First-principles data

Compound, Space group, Functional, Remark, Formation energy [eV per atom]
CsGaH4, F-43m, RPA@r2SCAN, -, -0.2
HfTiC2, Pmmn, PET-OMAD-S (machine-learned potential), -, -0.9
Ba2GaTaO6, P4/mmm, hybrid DFT (HSE06), doubtful: it includes the strain energy of another functional's geometry, -2.8
W3Ag, Pm-3m, SCAN, -, 0.6
Cs2SnCl4Br2, I4/mmm, DFT (LDA), -, -1.8
Ru2Si3, I4/mmm, hybrid DFT (HSE06), -, -0.5
Mo6PtAg, Pm-3, PET-OMAD-S (machine-learned potential), -, 0.1
In4As3Bi, P-43m, DFT (r2SCAN), -, -0.3
LuInW2O8, P-3m1, DFT (r2SCAN), -, -2.5
double perovskite Sr2AlTaO6, -, SCAN+rVV10, -, -3.5
Cd2ThS4, Cmmm, DFT (r2SCAN), -, -1.3
RuRh4Al5, P4/m, mBEEF, doubtful: it includes the strain energy of another functional's geometry, -1.3
Sc2ZrZn3, P4/mmm, DFT (LDA), -, -0.4
InGa2P3, C222, DFT-PBEsol, -, -0.3
SrCd2O3, Cmmm, BLYP, -, -1.6
Al6P5Sb, P3m1, PET-OMat-S (machine-learned potential), -, -0.5
Mg2HfZrCu4, P4/mmm, SCAN+rVV10, doubtful: it includes the strain energy of another functional's geometry, -0.2
LaAuGa2Al4, P4/mmm, optB86b-vdW, -, -0.5
PtZn2Ga, P6_3/mmc, DFT (r2SCAN), -, -0.5
AgAuSn, R-3m, PET-MAD-S 1.6 (machine-learned potential), -, 0.0
MoCo, Pmma, RPA@r2SCAN, -, 0.1
CaZnLaAg, P4mm, hybrid DFT (HSE06), -, -0.3
Ta3As5, Cmcm, DFT-PBEsol, -, -0.1
CaMgGa3, I-4m2, hybrid DFT (HSE06), doubtful: it includes the strain energy of another functional's geometry, -0.4